amorphous InGaZnO4, O atom (neighbours Ga at 2.03 Å (which has 5 O), In at 2.04 Å (4 O), In at 2.22 Å (6 O); 2.34 Å from the defect) at an O vacancy (charge +2; the missing O was bonded to 2 In and 1 Ga; nearest metals In at 2.3 Å, In at 2.5 Å, Ga at 3.0 Å, In at 3.2 Å and Ga at 3.4 Å); r2SCAN with a full core hole (remark: such values missed their lab check; a learned potential made the glass); O K-edge NEXAFS onset shift referenced to the same atom without the defect: -0.93 eV; O K-edge XANES centroid shift (same atom, with defect minus without): -0.58 eV
amorphous InZnO_x (In/Zn = 1/3), O atom (of a hydroxyl; neighbours Zn at 1.98 Å (which has 4 O), In at 2.28 Å (5 O); H at 0.987 Å; 0.99 Å from the defect) at interstitial H (charge +1; as a hydroxyl; nearest metals Zn at 2.3 Å, In at 2.7 Å, Zn at 2.7 Å, Zn at 2.8 Å and In at 2.8 Å); LAK with a full core hole on r2SCAN geometries (remark: such values missed their lab check; a learned potential made the glass); O K-edge NEXAFS onset shift referenced to the same atom without the defect: 1.71 eV; O K-edge XANES centroid shift (same atom, with defect minus without): 0.84 eV
amorphous In-Ga-Zn-O (In:Ga:Zn = 4:2:3), O atom (neighbours Zn at 2.04 Å (which has 4 O), In at 2.16 Å (5 O), In at 2.25 Å (5 O), In at 2.27 Å (6 O); 2.88 Å from the defect) at an O vacancy (charge 0; the missing O was bonded to 2 In and 2 Ga; nearest metals Ga at 1.5 Å, Ga at 1.9 Å, In at 2.4 Å, In at 2.5 Å and Zn at 3.5 Å); r2SCAN with a full core hole (remark: such values missed their lab check; a learned potential made the glass; it may ionize in a larger cell); O K-edge NEXAFS onset shift referenced to the same atom without the defect: -0.12 eV; O K-edge XANES centroid shift (same atom, with defect minus without): -0.11 eV
amorphous In-Ga-Zn-O (In:Ga:Zn = 1:3:2), O atom (neighbours Ga at 1.94 Å (which has 4 O), Ga at 1.94 Å (4 O), Zn at 2.11 Å (4 O), In at 2.24 Å (5 O); 3.72 Å from the defect) at an O vacancy (charge +2; the missing O was bonded to 2 In, 1 Ga and 1 Zn; nearest metals Ga at 2.1 Å, In at 2.3 Å, Zn at 2.5 Å, In at 2.7 Å and Ga at 3.6 Å); r2SCAN with half a core hole (remark: such values missed their lab check; a learned potential made the glass; includes a lasting rearrangement of the glass); O K-edge NEXAFS onset shift referenced to the same atom without the defect: 0.74 eV; O K-edge XANES centroid shift (same atom, with defect minus without): -0.01 eV
amorphous In-Ga-Zn-O (In:Ga:Zn = 2:1:2), O atom (neighbours In at 2.13 Å (which has 5 O), In at 2.20 Å (6 O), In at 2.22 Å (5 O), In at 2.52 Å (6 O); 2.34 Å from the defect) at an O vacancy (charge +2; the missing O was bonded to 3 In and 1 Zn; nearest metals In at 2.1 Å, Zn at 2.1 Å, In at 2.3 Å, In at 2.7 Å and In at 3.3 Å); LAK with a full core hole on r2SCAN geometries (remark: such values missed their lab check; a learned potential made the glass); O K-edge NEXAFS onset shift referenced to the same atom without the defect: -0.23 eV; O K-edge XANES centroid shift (same atom, with defect minus without): 0.27 eV
amorphous In-Ga-Zn oxide (In:Ga:Zn = 5:1:3), O atom (of a hydroxyl; neighbours In at 2.21 Å (which has 6 O), In at 2.33 Å (6 O), In at 2.44 Å (5 O); H at 1.005 Å; 1.01 Å from the defect) at interstitial H (charge +1; as a hydroxyl; nearest metals In at 2.5 Å, In at 2.6 Å, In at 2.7 Å, In at 2.7 Å and In at 3.0 Å); r2SCAN with half a core hole (remark: such values missed their lab check; a learned potential made the glass); O K-edge NEXAFS onset shift referenced to the same atom without the defect: 1.48 eV; O K-edge XANES centroid shift (same atom, with defect minus without): 1.69 eV
amorphous In-Ga-Zn-O (In:Ga:Zn = 3:1:1), O atom (neighbours In at 2.09 Å (which has 5 O), In at 2.12 Å (5 O), In at 2.12 Å (5 O); 2.35 Å from the defect) at an O vacancy (charge 0; the missing O was bonded to 3 In and 1 Ga; nearest metals In at 1.7 Å, Ga at 1.7 Å, In at 2.6 Å, In at 2.8 Å and In at 3.5 Å); r2SCAN with half a core hole (remark: such values missed their lab check; a learned potential made the glass); O K-edge NEXAFS onset shift referenced to the same atom without the defect: -0.29 eV; O K-edge XANES centroid shift (same atom, with defect minus without): -0.54 eV
amorphous In-Ga-Zn-O (In:Ga:Zn = 10:1:1), O atom (neighbours In at 2.11 Å (which has 6 O), In at 2.12 Å (6 O), In at 2.14 Å (5 O), In at 2.32 Å (6 O); 3.54 Å from the defect) at an O vacancy (charge +2; the missing O was bonded to 3 In; nearest metals In at 1.9 Å, In at 2.2 Å, In at 2.6 Å, In at 3.5 Å and In at 3.7 Å); LAK with a full core hole on r2SCAN geometries (remark: such values missed their lab check; a learned potential made the glass; the structure isn't a minimum in HSE06; includes a lasting rearrangement of the glass); O K-edge NEXAFS onset shift referenced to the same atom without the defect: 0.07 eV; O K-edge XANES centroid shift (same atom, with defect minus without): -0.22 eV
amorphous In-Ga-Zn-O (In:Ga:Zn = 1:3:6), O atom (neighbours Zn at 1.88 Å (which has 4 O), Zn at 1.94 Å (3 O), In at 2.11 Å (5 O), Zn at 2.41 Å (5 O); 3.21 Å from the defect) at an O vacancy (charge 0; the missing O was bonded to 1 Ga and 3 Zn; nearest metals Zn at 1.5 Å, Zn at 1.6 Å, Zn at 1.9 Å, Ga at 2.6 Å and Zn at 3.1 Å); r2SCAN with half a core hole (remark: such values missed their lab check; a learned potential made the glass; includes a lasting rearrangement of the glass); O K-edge NEXAFS onset shift referenced to the same atom without the defect: -0.87 eV; O K-edge XANES centroid shift (same atom, with defect minus without): -0.11 eV
amorphous In-Ga-Zn oxide (In:Ga:Zn = 1:1:4), O atom (of those within 4 Å) whose 1s level changes most at an O vacancy (charge 0); LAK with a full core hole on r2SCAN geometries (remark: such values missed their lab check; a learned potential made the glass; some sites may ionize in a larger cell; some sites include a lasting rearrangement of the glass); average defect-induced shift in the oxygen K-edge absorption onset over 16 sites, each referenced to the same atom without the defect: -0.27 eV; displacement of the oxygen K-edge absorption threshold energy from the same atom's defect-free value, minimum over 16 sites: -0.71 eV; O K-edge XANES onset shift vs. the same atom without the defect (max of 16 sites): 0.29 eV; variability (1 SD) of the O K-edge absorption threshold shift across 16 sites: 0.28 eV; ΔE$_{onset}$ at the O K absorption edge (same atom, with defect minus without), mean over the 4 sites with 1 Ga + 3 Zn coordination: -0.13 eV; shift of the onset of the O K-edge absorption (relative to the same atom without the defect, mean over the 4 sites where it's bonded to 4 Zn): -0.34 eV
amorphous In-Ga-Zn oxide (In:Ga:Zn = 1:1:2), O atom (neighbours Ga at 1.83 Å (which has 4 O), Zn at 2.16 Å (5 O), Zn at 2.18 Å (5 O), In at 2.19 Å (5 O); 3.35 Å from the defect) at an O vacancy (charge +2; the missing O was bonded to 2 In and 2 Zn; nearest metals Zn at 1.7 Å, In at 2.6 Å, Ga at 3.0 Å, Zn at 3.1 Å and Zn at 3.2 Å); r2SCAN with a full core hole (remark: such values missed their lab check; a learned potential made the glass; includes a lasting rearrangement of the glass); O K-edge NEXAFS onset shift referenced to the same atom without the defect: -0.37 eV; O K-edge XANES centroid shift (same atom, with defect minus without): 0.11 eV
amorphous In-Ga-Zn-O (In:Ga:Zn = 2:1:1), O atom (neighbours Ga at 1.82 Å (which has 4 O), Zn at 1.88 Å (4 O), Zn at 2.01 Å (4 O), Ga at 2.22 Å (5 O); 3.53 Å from the defect) at an O vacancy (charge +2; the missing O was bonded to 2 In and 2 Zn; nearest metals Zn at 1.8 Å, Zn at 2.1 Å, In at 2.3 Å, In at 2.7 Å and Ga at 3.3 Å); LAK with a full core hole on r2SCAN geometries (remark: such values missed their lab check; a learned potential made the glass; includes a lasting rearrangement of the glass); O K-edge NEXAFS onset shift referenced to the same atom without the defect: 0.22 eV; O K-edge XANES centroid shift (same atom, with defect minus without): 0.56 eV
amorphous In-Ga-Zn-O (In:Ga:Zn = 5:1:6), O atom (neighbours Zn at 2.06 Å (which has 4 O), In at 2.09 Å (4 O), In at 2.12 Å (5 O); 2.04 Å from the defect) at an O vacancy (charge +2; the missing O was bonded to 4 In; nearest metals In at 1.8 Å, In at 2.2 Å, In at 2.2 Å, In at 2.8 Å and In at 3.6 Å); LAK with a full core hole on r2SCAN geometries (remark: such values missed their lab check; a learned potential made the glass; includes a lasting rearrangement of the glass); O K-edge NEXAFS onset shift referenced to the same atom without the defect: -1.02 eV; O K-edge XANES centroid shift (same atom, with defect minus without): -0.39 eV
amorphous In-Ga-Zn-O (In:Ga:Zn = 4:1:1), O atom (of a hydroxyl; neighbours In at 2.20 Å (which has 6 O), Zn at 2.23 Å (4 O), In at 2.33 Å (6 O); H at 0.974 Å; 0.97 Å from the defect) at interstitial H (charge +1; as a hydroxyl; nearest metals In at 2.6 Å, Zn at 2.6 Å, In at 2.7 Å, In at 2.8 Å and Ga at 3.2 Å); r2SCAN with a full core hole (remark: such values missed their lab check; a learned potential made the glass); O K-edge NEXAFS onset shift referenced to the same atom without the defect: 2.03 eV; O K-edge XANES centroid shift (same atom, with defect minus without): 0.81 eV
amorphous In-Ga-Zn-O (In:Ga:Zn = 3:1:2), O atom (of a hydroxyl; neighbours Zn at 1.97 Å (which has 5 O), In at 2.31 Å (5 O), In at 2.34 Å (5 O); H at 0.998 Å; 1.0 Å from the defect) at interstitial H (charge +1; as a hydroxyl; nearest metals Zn at 2.3 Å, Zn at 2.3 Å, In at 2.6 Å, In at 2.9 Å and In at 3.0 Å); r2SCAN with half a core hole (remark: such values missed their lab check; a learned potential made the glass); O K-edge NEXAFS onset shift referenced to the same atom without the defect: 1.71 eV; O K-edge XANES centroid shift (same atom, with defect minus without): 1.52 eV
amorphous In-Ga-Zn-O (In:Ga:Zn = 1:2:1), O atom (of a hydroxyl; neighbours Ga at 1.90 Å (which has 4 O), Ga at 1.97 Å (5 O); H at 0.971 Å; 0.97 Å from the defect) at interstitial H (charge +1; as a hydroxyl; nearest metals Ga at 2.4 Å, Ga at 2.4 Å, Zn at 2.4 Å, Ga at 2.7 Å and Zn at 2.8 Å); LAK with a full core hole on r2SCAN geometries (remark: such values missed their lab check; a learned potential made the glass); O K-edge NEXAFS onset shift referenced to the same atom without the defect: 1.59 eV; O K-edge XANES centroid shift (same atom, with defect minus without): 0.92 eV
amorphous InZnO_x (In/Zn = 1/1), O atom (neighbours Zn at 1.94 Å (which has 4 O), Zn at 1.97 Å (4 O), In at 2.13 Å (6 O); 2.43 Å from the defect) at an O vacancy (charge +2; the missing O was bonded to 4 In; nearest metals In at 2.1 Å, In at 2.3 Å, In at 2.3 Å, In at 2.6 Å and Zn at 3.0 Å); r2SCAN with a full core hole (remark: such values missed their lab check; a learned potential made the glass); O K-edge NEXAFS onset shift referenced to the same atom without the defect: -0.62 eV; O K-edge XANES centroid shift (same atom, with defect minus without): -0.18 eV
a-Ga$_2$O$_3$, O atom (neighbours Ga at 1.85 Å (which has 4 O), Ga at 1.89 Å (4 O), Ga at 2.05 Å (5 O); 3.57 Å from the defect) at an O vacancy (charge 0; the missing O was bonded to 2 Ga; nearest metals Ga at 1.3 Å, Ga at 1.6 Å, Ga at 3.0 Å, Ga at 3.5 Å and Ga at 3.7 Å); r2SCAN with a full core hole (remark: such values missed their lab check; a learned potential made the glass; includes a lasting rearrangement of the glass); O K-edge NEXAFS onset shift referenced to the same atom without the defect: -0.42 eV; O K-edge XANES centroid shift (same atom, with defect minus without): 0.31 eV